## H out-diffusion at the Ni/Si-terminated NiSi(010) surface, in the b < a < c setting, the least strongly adsorbed atom of 10.4 H atoms/nm² (6 atoms/cell), the others still on the surface, from the most stable site 2.15 to 4.3 Å below the surface to the most stable site in the top 2.15 Å
BEEF-vdW on rescaled rev-vdW-DF2 geometries results
remark: not checked against measurements; not the effective barrier, as the route passes a lower minimum that would trap the atom
energy of the saddle point relative to the starting site (without zero-point energy): 0.20 eV

## fluorine outdiffusion at the copper (110) surface, F coverage 1.8 nm⁻², outward, lowest-energy site at 2.15–4.3 Å depth → lowest-energy surface site
RPBE on rescaled rev-vdW-DF2 geometries results
remark: not checked against measurements; a whole plane shifted sideways, so it may depend on the slab's size; metastable, as a structure with a displaced host atom lies lower; the saddle leads to a state with a displaced host atom; not the effective barrier, as the route passes a lower minimum that would trap the atom
energy of the saddle point relative to the starting site (without zero-point energy): 0.04 eV

## inward hopping of S at the Si termination of NbSi$_{2}$(10$\bar{1}$2), S areal density 1.0 nm⁻², from the energetically preferred site in the top 2.15 Å to that 2.15–4.3 Å below the surface
r2SCAN+rVV10 on rescaled rev-vdW-DF2 geometries results
remark: not checked against measurements; a host atom moved far off its site; metastable, as a structure with a displaced host atom lies over 1 eV lower; the saddle leads to a state with a displaced host atom; not the effective barrier, as the route passes a lower minimum that would trap the atom
energy of the saddle point relative to the starting site (without zero-point energy): 0.94 eV

## H diffusion toward the surface at the Si-terminated (021) face of C49-phase TiSi$_{2}$, axes a < c < b, the most weakly bound atom of an adsorbed layer of 9.8 H atoms/nm² (8 per cell), with the others left on the surface, from its most stable site up to 2.37 Å deep to that on the surface
BEEF-vdW on rescaled rev-vdW-DF2 geometries results
remark: not checked against measurements; the real surface would probably be partly covered by its own adatoms; metastable, as a structure with another adatom moved lies lower; not the effective barrier, as the route passes a lower minimum that would trap the atom
energy of the saddle point relative to the starting site (without zero-point energy): 0.04 eV